DFT results

BaBiN3 (Pm-3m), at the lattice parameters of BaBiO3
functional: MACE-MPA-0 (machine-learned potential)
shear modulus (Hill average): 40.57 GPa
Young's modulus (Hill average): 104.0 GPa
elastic constant C11: 174.5 GPa
elastic constant C12: 32.18 GPa
elastic constant C44: 27.33 GPa
Poisson's ratio (Hill average): 0.282

CrIr5 (P-62m)
functional: PET-OMat-S (machine-learned potential)
shear modulus (Hill average): 152.2 GPa
Young's modulus (Hill average): 395.6 GPa
elastic constant C11: 559.4 GPa
elastic constant C12: 219.2 GPa
elastic constant C13: 199.1 GPa
elastic constant C33: 604.7 GPa

MgLi2SiTe4 (I-42m)
functional: PET-OMat-S+D3(BJ) (machine-learned potential)
shear modulus (Hill average): 12.93 GPa
Young's modulus (Hill average): 34.31 GPa
elastic constant C11: 46.15 GPa
elastic constant C12: 31.24 GPa
elastic constant C13: 25.30 GPa
elastic constant C33: 42.69 GPa

Cd3STe2 (Imm2)
functional: PBEsol
shear modulus (Hill average): 15.01 GPa
Young's modulus (Hill average): 40.69 GPa
Poisson's ratio (Hill average): 0.355
longitudinal speed of sound in a polycrystal: 3.451 km/s
transverse speed of sound in a polycrystal: 1.635 km/s